Simulation summary

## dried amorphous SiO2, with strained, exposed Si and 1.4 free OH per nm², surface Si atom (bonded to 4 O and H; 1.5 Å below the adsorbate-free surface's top heavy atom) beside intact adsorbed SiHMe3, coverage 0.69 per nm²
r²SCAN on r²SCAN+rVV10 geometries results
remark: one small patch, and a learned potential made the glass; the surface is metastable, as it has a lower form; at best metastable, as a reacted form is lower
Bader effective charge of silicon in the ground state: 3.17 e
Bader charge on core-ionised Si, counting the hole's positive charge: 3.13 e

## bare (100)-oriented silicon surface with asymmetric dimers in a primitive (2×2) pattern, surface Si atom (bonded to 3 Si, and to F of the adsorbate; 0.3 Å below the adsorbate-free surface's top heavy atom; one of 2 alike) beside reacted F2 (split into 2 × F (on Si)), coverage 0.85 per nm²
r²SCAN on r²SCAN+rVV10 geometries results
remark: other products may be lower
Bader effective charge of silicon in the ground state: 0.85 e
Bader charge on core-ionised Si, counting the hole's positive charge: -0.24 e
max–min spread in initial-state Si 2p3/2 chemical shifts among like atoms: 0.26 eV

## clean CoSi2(111) surface with Si–Co–Si trilayer termination, Si atom (bonded to 2 H and 2 N, and to Co of the surface) of intact adsorbed SiH2(NEt2)2, coverage 0.91 per nm²
r²SCAN on r²SCAN+rVV10 geometries results
remark: partly dissociated, with a bond stretched by over 18%; at best metastable, as a reacted form is lower
Bader effective charge of silicon in the ground state: 2.07 e
Bader charge on core-ionised Si, counting the hole's positive charge: 1.27 e
extra electrons in the adsorbate's Bader volumes with the core hole relative to the ground state (overestimate of charge transfer): 0.91

## clean (0001) surface of β-Si3N4, surface Si atom (bonded to 3 N, and to Cl of the adsorbate; 0.3 Å below the adsorbate-free surface's top heavy atom) beside reacted BCl3 (split into BCl2 (on N and Si) and Cl (on Si)), coverage 0.67 per nm²
r²SCAN on r²SCAN+rVV10 geometries results
remark: the surface is metastable, as it has a lower form; other products may be lower
Bader effective charge of silicon in the ground state: 2.97 e
Bader charge on core-ionised Si, counting the hole's positive charge: 2.76 e

## bare NiSi(010), in the setting Pnma, whose b is the shortest axis, surface Si atom (bonded to 4 Ni and Si, and to Mo of the adsorbate; level with the adsorbate-free surface's top heavy atom) beside reacted Mo(CO)6 (split into C5MoO5 (on Ni and Si) and CO (on Ni)), coverage 0.89 per nm²
r²SCAN on r²SCAN+rVV10 geometries results
remark: the thin slab distorts; the surface is metastable, as it has a lower form; other products may be lower
Bader effective charge of silicon in the ground state: 0.30 e
Bader charge on core-ionised Si, counting the hole's positive charge: -0.50 e

## 4H-SiC, nitrogen-oxygen pair (N_C–O_i), 4H polytype, charge -1, on the C site with 4 Si at 1.89 Å, atom: Si with 1 O at 1.69 Å, 3 C at 1.92 to 1.94 Å and 1 N at 2.07 Å, 1.7 Å from the defect
DFT-r2SCAN results
ground-state partial charge on silicon from Bader analysis: 2.81 e
change in Si Bader charge relative to the perfect crystal: 0.08 e